r2SCAN meta-GGA run on Na2CdPbO4 [I-42m] finished: me* = 0.31 m_0
optB86b-vdW run on YNbO4 [P2/c] finished: me* = 2.11 m_0
optPBE-vdW run on Zn2GaPN4 [I-4] finished: me* = 0.28 m_0
DFT (PBEsol) run on Al5AsSb4 [Imm2] finished: me* = 0.38 m_0
HLE17 run on PbGeSnSSe2 [Amm2] finished: me* = 0.51 m_0
HSE06 hybrid DFT run on Cd3PbSn2Se4Te2 [C2] finished: me* = 0.21 m_0
r²SCAN+rVV10 run on CaAu2F8 [C2/m] (remark: doubtful) finished: me* = 1.79 m_0
DFT-LDA run on AlGa2B2P5 [Imm2] (remark: doubtful: the gap is so narrow that the bands may be inverted) finished: me* = 0.32 m_0
r²SCAN+D3(BJ) run on LiYTe2 [R3m] finished: me* = 2.56 m_0
r2SCAN meta-GGA run on Ca2GeSe3 [P-3m1] finished: me* = 0.27 m_0
LMBJ run on CaZn5O6 [P31m] finished: me* = 0.39 m_0
AM05 run on KInO2 [P63/mmc] finished: me* = 0.31 m_0
HSE06 hybrid DFT run on HfTi2Ru3Fe3Ge3 [Imm2] (remark: doubtful) finished: me* = 1.73 m_0
DFT (PBEsol) run on BeHg2MgTe4 [I-4] finished: me* = 0.09 m_0
HISS run on CdHg2ZnSTe3 [Amm2] finished: me* = 0.08 m_0
optB88-vdW run on ScInSb2Se6 [R3m] (remark: doubtful: the gap is so narrow that the bands may be inverted) finished: me* = 0.43 m_0
HSE06+D3(BJ) run on YBi3Se4F4 [P3m1] finished: me* = 0.41 m_0
DFT (PBEsol) run on Ga3AlSb3As [Cm] (remark: doubtful: the gap is so narrow that the bands may be inverted) finished: me* = 0.12 m_0
HSE06 hybrid DFT run on CaCdF4 [I41/amd] finished: me* = 0.53 m_0
rVV10 run on MgZn3Se4 [P-43m] finished: me* = 0.11 m_0
PBEsol+D3(BJ) run on KNaSb2O4 [C2] finished: me* = 0.81 m_0
r2SCAN meta-GGA run on MgZnCdS3 [P1] finished: me* = 0.22 m_0
DFT (PBEsol) run on Al3Ga2Sb2As3 [Cm] finished: me* = 0.25 m_0
DFT (PBEsol) run on NaBiHf2O6 [Imm2] finished: me* = 0.62 m_0
DFT (PBEsol) run on Rb2Na2ThO4 [C2/m] finished: me* = 0.51 m_0
r²SCAN+rVV10 run on Sb4Te4SeS [P2/m] (remark: doubtful: the gap is so narrow that the bands may be inverted) finished: me* = 0.08 m_0
r²SCAN+D3(BJ)-ATM run on Sr3CaS3O [Amm2] finished: me* = 0.50 m_0
DFT (PBEsol) run on LaYTl2S4 [P2/m] finished: me* = 1.28 m_0
rMS-RPBEl run on Rb2NaAgTiSe4 [C222] finished: me* = 1.51 m_0
HISS run on In2TeMoO8 [Cmmm] (remark: doubtful) finished: me* = 1.05 m_0
SCAN run on ScInN2 [P2/m] finished: me* = 0.42 m_0
HSE06 hybrid DFT run on HfTiGe2C4 [P3m1] finished: me* = 0.71 m_0